## β-Si₃N₄(0001) with 6.0 F and 6.0 NH per nm², N atom (in C6H18N3Zr; bonded to 2 C and Zr; one of 3 alike) of reacted Zr(NMe2)4 (split into C6H18FN3Zr (with F from the slab, with no bond to the surface) and C2H6N (on Si)), coverage 0.67 per nm²
HSE06 ΔSCF on r²SCAN+rVV10 geometries results
remark: its lab check passed, but had no case like this; other products may be lower
core-level N 1s binding energy (from the vacuum level of the adsorbate-free surface, calibrated to one measured line): 403.31 eV
core-level N 1s binding-energy shift (relative to the substrate's own line): 0.52 eV

## a-SiO₂ with F coverage of 4.1 nm⁻², N atom (bonded to C and Mo; one of 2 alike) of intact adsorbed Mo(NtBu)2(NMe2)2, coverage 0.69 per nm²
r²SCAN ΔSCF on r²SCAN+rVV10 geometries results
remark: its lab check passed, but had no case like this; one small patch, and a learned potential made the glass; the surface is metastable, as it has a lower form
core-level N 1s binding energy (from the vacuum level of the adsorbate-free surface, calibrated to one measured line): 403.16 eV

## OH-terminated m-ZrO₂(1̄11) (4.5 bridging OH nm⁻²), N atom (bonded to 2 C) of intact adsorbed 1,2,4-triazole, coverage 0.75 per nm²
HSE06 ΔSCF on r²SCAN+rVV10 geometries results
remark: its lab check passed, but had no case like this
core-level N 1s binding energy (from the vacuum level of the adsorbate-free surface, calibrated to one measured line): 404.25 eV

## AlN(101̄0) with one NH₂ adsorbed at each top-layer Al site and one H at each top-layer N site, N atom (in C6H18N3Sn; bonded to 2 C and Sn; one of 2 alike) of the adsorbed product of the step N-H* + Sn(NMe2)4 → N-Sn(NMe2)3* + HNMe2, coverage 1.08 per nm²
HSE06 ΔSCF on r²SCAN+rVV10 geometries results
remark: its lab check passed, but had no case like this; the product may have lower forms
core-level N 1s binding energy (from the vacuum level of the adsorbate-free surface, calibrated to one measured line): 401.34 eV
core-level N 1s binding-energy shift (relative to the substrate's own line): 0.40 eV

## hydroxylated monoclinic HfO₂(1̄11) surface (2.3 terminal OH/nm², 2.3 bridging OH/nm²), N atom (bonded to 2 C and Si, and to Hf of the surface; one of 2 alike) of intact adsorbed SiH2(NEt2)2, coverage 0.57 per nm²
PBEsol ΔSCF on r²SCAN+rVV10 geometries results
remark: its lab check passed, but had no case like this
core-level N 1s binding energy (from the vacuum level of the adsorbate-free surface, calibrated to one measured line): 402.99 eV

## bare TiN(100), surface N atom (bonded to 5 Ti, and to Si of the adsorbate; 0.2 Å above the adsorbate-free surface's top heavy atom) beside reacted SiH3Cl (split into SiH3 (on N and Ti) and Cl (on Ti)), coverage 0.86 per nm²
RPBE ΔSCF on r²SCAN+rVV10 geometries results
remark: its lab check passed, but had no case like this; other products may be lower
core-level N 1s binding energy (from the Fermi level, calibrated to one measured line): 397.58 eV
core-level N 1s binding-energy shift (relative to the substrate's own line): 0.36 eV

## TiO₂(001) (anatase, hydroxylated, terminal OH at 4.7 nm⁻²), N atom (in C6H18N3O3Ti; bonded to 2 C and Ti; one of 3 alike) of the adsorbed product of the step O-Ti(NMe2)3* + O3 → O-Ti(NMe2)2(NMeCH2-OOOH)* (earlier: Ti(NMe2)4 binds at O-H and loses NMe2 as HNMe2), coverage 0.78 per nm²
PBEsol ΔSCF on r²SCAN+rVV10 geometries results
remark: its lab check passed, but had no case like this; the real surface's full reconstruction is left out; the product may have lower forms
core-level N 1s binding energy (from the vacuum level of the adsorbate-free surface, calibrated to one measured line): 403.41 eV

## bare Cu(111), N atom (bonded to C and Mo, and to Cu of the surface) of intact adsorbed Mo(NtBu)2(NMe2)2, coverage 0.67 per nm²
r²SCAN ΔSCF on r²SCAN+rVV10 geometries results
remark: its lab check passed, but had no case like this
core-level N 1s binding energy (from the Fermi level, calibrated to one measured line): 397.55 eV